- Al/Al(111), single adatom at an A-type step with alternating Al and Zn edge atoms: r2SCAN+rVV10 (remark: the adatom is metastable, as it's lower once it enters or rearranges the surface; the added element's arrangement is assumed) distance to the nearest Zn atom at the step's foot 2.63 Å, absolute Hirshfeld spin magnetic moment at the base of the step 0.00 Bohr magnetons